Task: estimate the hybrid DFT (HSE06) result for tetragonal Ru2GaP (P4/mmm, No. 123).
Answer: theoretical band-gap energy 0.00 eV